| crystal | space group | case | method | remark | result |
|---|---|---|---|---|---|
| CsSbO₃ | R-3, #148 | - | r2SCAN+rVV10 | - | bulk modulus 48 GPa |
| hexagonal BaCoO₃ | - | - | r2SCAN | the magnetic order is undecided | total magnetic moment per atom 0.20 μB/atom |
| BaCoTeO₆ | P312, #149 | - | HSE06 | - | ΔEf -1.54 eV atom⁻¹ |
| ZnIn₂SiN₄ | I-42m, #121 | - | r2SCAN | - | ΔEf -0.47 eV atom⁻¹ |
| Bi₂Pt₂O₇ | Fd-3m, #227 | - | derived from DFT (r2SCAN) | - | energy gap Eg of the r²SCAN calculation used as input to G₀W₀ 1.05 eV |
| KBaP | P-62m, #189 | - | AFQMC on cohesion (against r2SCAN) | - | AFQMC correction to the cohesive energy -0.06 eV atom⁻¹ |
| AgZnGaS₃ | Cm, #8 | - | HSE06 | - | calculated electronic band gap 1.98 eV |
| CaSc2O | P63/mmc | no spin | r2SCAN | - | bulk modulus 60 GPa |